DFT (r2SCAN) run on Al₇BN₈ (space group Cm, monoclinic), Bi substitutional on B (Bi_B), ordered phase of the alloy finished: r_min(Bi–N), charge state q = +2 = 2.11 Å, magnitude of the Bi displacement from its lattice site for defect charge +2 = 0.09 Å, r_min(Bi–N), charge state q = +1 = 2.20 Å, magnitude of the Bi displacement from its lattice site for defect charge +1 = 0.11 Å, r_min(Bi–N), charge state q = 0 = 2.28 Å, magnitude of the Bi displacement from its lattice site for defect charge 0 = 0.12 Å
DFT (r2SCAN) run on YAl3N4 (space group Cm), Bi on Y's site, an ordered alloy finished: r_min(Bi–N), charge state q = -1 = 2.29 Å, magnitude of the Bi displacement from its lattice site for defect charge -1 = 0.28 Å